Computed values

* InGaZnO₄ in the amorphous state, Zn atom (bonded to 5 O; 3.68 Å from the defect) at an O vacancy (charge +2; the missing O was bonded to 2 In and 2 Ga; nearest metals Ga at 2.2 Å, In at 2.3 Å, Ga at 2.3 Å, In at 2.7 Å and Zn at 3.0 Å): LAK on r²SCAN geometries (remark: such values missed their lab check; a learned potential made the glass; includes a lasting rearrangement of the glass) ⁶⁷Zn quadrupole coupling C_Q (eQV_zz/h) 21.8 MHz